Calculated properties

Compound; Case; Theory; Remark; Ground-state Bader charge of O [e]; Bader charge on core-ionised O, counting the hole's positive charge [e]
α-cristobalite SiO₂(101) surface with 4.9 single silanol groups per nm²; "surface O atom (bonded to H, and to P of the adsorbate; accepting an H bond from O, donating an H bond to O; 1.4 Å above the adsorbate-free surface's top heavy atom) beside reacted PF5 (split into F4HOP (with OH from the slab, with no bond to the surface) and F (on Si)), surface coverage 0.61 nm⁻²"; r2SCAN on r2SCAN+rVV10 geometries; other products may be lower; -1.41; -0.85